1. hcp copper, (10$\bar{1}$0) face, 8.7 Å slab: r2SCAN density of states within about 0.2 eV of the Fermi energy 0.350 states/eV per atom
2. PtSeTe (P3m1): optB88-vdW volume per atom 24.2 A^3/atom